Simulation summary

Compound; Space group; Theory; Hole effective mass (harmonic mean over directions) [m₀]
CuHg2GaSe4; #121; MVS; 0.267